Computed values

## vacancy-compensated HfO2:La (space group P42/nmc, 12.5 at.% La on a cation basis, 3.12% of O sites empty, dopants successively filling neighboring cation planes ⊥ b of the polar phase), stress-free, Hf28La4O62 cell
r2SCAN+rVV10 results
remark: the tetragonal cell is distorted, and is tetragonal only on average
mean Bader charge of La: 2.15 e
mean Bader charge of Hf: 2.72 e
mean Bader charge of O: -1.37 e